Task: estimate the r²SCAN+U+rVV10 result for RbLiFeBr₄ (space group I-4, no. 82).
Answer: enthalpy of formation -1.35 eV atom⁻¹

Task: estimate the r²SCAN+rVV10 result for C₁₃H₁₉NO₄S (space group P2₁, no. 4).
Answer: enthalpy of formation -0.26 eV atom⁻¹

Task: estimate the r2SCAN result for Ca₂Ir₂ZnGa₃ (space group Cm, no. 8).
Answer: enthalpy of formation -0.60 eV atom⁻¹

Q: What does r²SCAN+rVV10 give for C₇H₈S₃ (space group P2₁2₁2₁, no. 19)?
A: The enthalpy of formation is 0.00 eV atom⁻¹.

Q: What does r²SCAN+U give for Ca₃MnFe₂O₈ (space group P2₁, no. 4)?
A: The enthalpy of formation is -2.49 eV atom⁻¹.

Q: What does r2SCAN give for ScHf₄P₅ (space group R-3m, no. 166)?
A: The enthalpy of formation is -1.45 eV atom⁻¹.

Task: estimate the r²SCAN+rVV10 result for B₄O₅F₂ (space group C2/m, no. 12).
Answer: enthalpy of formation -2.62 eV atom⁻¹

Task: estimate the r²SCAN+rVV10 result for Ba₃TeO₄Br₂ (space group Amm2, no. 38).
Answer: enthalpy of formation -2.48 eV atom⁻¹